Compound & Case & Method & Remark & Result \\
\hline
reaction Al(CH3CH(CH2)CH3)3* → Al(CH3CH(CH2)CH3)2* + CH3CH(CH2)CH3* on Al-terminated θ-CuAl2(001) precovered with 1.1 iPr-amd per nm² & 1.83 nm² cell, iPr-amd: N,N'-diisopropylacetamidinate & r²SCAN+rVV10//rev-vdW-DF2 & the same calculation in rev-vdW-DF2 missed its lab check on clean surfaces' barriers; the layer rearranges into a higher form than its reference, and a lower one may exist; the barrier may be far too high, as the top wasn't joined to the reactant; any barrier to entering the layer is left out; no saddle, as the path falls straight to the products & apparent activation energy along the proposed path, relative to the reactant in the gas phase -0.49 eV \\
the gas-phase reaction Zn(C2H5)2 → Zn(CH3CH) + C2H6 & - & RPBE//PBE0-D3(BJ) & not checked against measurements & enthalpy of reaction at 298 K 214.7 kJ mol⁻¹ \\